Task: estimate the r²SCAN+U+rVV10 result for triclinic Cl8 Mn2 Na3 (P-1) (remark: the magnetic order is undecided).
Answer: maximum local moment m_max 4.38 Bohr magnetons, magnetisation μ_0M 0.35 T, absolute spin polarisation at the Fermi level 100 % and energetic preference for ferromagnetism over the lowest-lying alternative ordering 2 meV per magnetic atom

Q: What does DD-r²SCANH with spin-orbit coupling give for rhombohedral Al1 Lu3 O6 (R-3)?
A: The computed E_g is 7.39 eV.

Task: estimate the r²SCAN+rVV10 result for tetragonal Cd4 S2 Se1 Te1 (I-4) (temperature: 300).
Answer: maximum directional lattice thermal conductivity at 300 K from the Boltzmann transport equation with r2SCAN 4.12 W/m·K, isotopically pure average lattice thermal conductivity at 300 K (r2SCAN, BTE) 4.12 W/m·K, proportion of heat-carrying phonon scattering due to four-phonon interactions in an r2SCAN BTE calculation at 300 K 25.5 %, κ-weighted median phonon MFP (r2SCAN, BTE, 300 K) 156.0 nm, r2SCAN-BTE κ_l ∥ a at 300 K 4.12 W/m·K and b-axis κ_l at T = 300 K obtained by solving the BTE with the r²SCAN functional 4.12 W/m·K

Q: What does r²SCAN give for triclinic Ag4 Se2 Te1 (P1)?
A: The mean atomic volume is 23.4 Å3/atom.

Q: What does HSE give for Sr4SbAsO (P4/nmm) (temperature: 300)?
A: The highest principal lattice thermal conductivity at 300 K from the Peierls–Boltzmann equation with the HSE06 hybrid functional is 1.58 W/m·K, the mean phonon thermal conductivity κ_ph at 300 K for isotopically pure material (Boltzmann transport, HSE06) is 1.35 W/m·K, the relative weight of the four-phonon channel in the scattering of phonons that carry heat, from HSE06-based Boltzmann transport at 300 K is 19.5 %, the mean free path above which phonons carry half of the heat at 300 K (Boltzmann transport, HSE06) is 16.1 nm, the BTE-calculated a-axis lattice thermal conductivity κ_L at T = 300 K at the HSE06 level is 1.58 W/m·K and the lattice contribution to the thermal conductivity along b at 300 K (Boltzmann transport, HSE06 hybrid functional) is 1.58 W/m·K.

Task: estimate the r²SCAN+U result for CuCrO4 (Cmcm).
Answer: maximum local moment m_max 0.72 Bohr magnetons, magnetisation μ_0M 0.00 T and energetic preference for ferromagnetism over the lowest-lying alternative ordering -3 meV per magnetic atom

Q: What does evGW0 from r²SCAN give for cubic C3 Sc4 (I-43d)?
A: The evGW0 direct band gap is 1.09 eV.

Task: estimate the r²SCAN result for tetragonal Ag1 Ga3 P2 Se2 (P-4m2).
Answer: E_form -0.51 eV atom⁻¹